Simulation summary

Formula; Symmetry; Case; Method; Result
As3Ga3N4Sb2; P3m1; on the lattice of In3Ga3N4Sb2; rVV10; "mean NN distance 2.200 Å; average distance from the As site to the atoms in its nearest-neighbour shell 2.794 Å"
Sr2In2AlPb intermetallic; P3m1; +3.6% uniaxial strain along [1-100], other dimensions held; GGA-PBE; "mean NN distance 3.133 Å; minimum distance from Pb to its nearest neighbors 3.084 Å; distance from Pb to its farthest first-shell neighbor 3.484 Å"
inverse spinel In2CdO4; Imma; +1.5% biaxial strain in the (001) plane, other dimensions held; GGA-PBEsol; "mean NN distance 2.142 Å; minimum distance from Cd to its nearest neighbors 2.299 Å; distance from Cd to its farthest first-shell neighbor 2.343 Å"
ruthenium oxide (RuO4); C2/c; +1.6% uniaxial strain along [001], other dimensions held; r2SCAN+D3(BJ); "mean NN distance 1.689 Å; minimum distance from O to its nearest neighbors 1.688 Å; distance from O to its farthest first-shell neighbor 1.689 Å"